crystal, space group, functional, result
beta-Y2Si2O7, C2/m, DFT (PBEsol), Y–neighbour distance averaged over the 6 closest atoms 2.258 Å
monoclinic La3Y2LuSb3Bi3, No. 8, r2SCAN meta-GGA, Y–neighbour distance averaged over the 6 closest atoms 3.157 Å; Lu–neighbour distance averaged over the 6 closest atoms 3.125 Å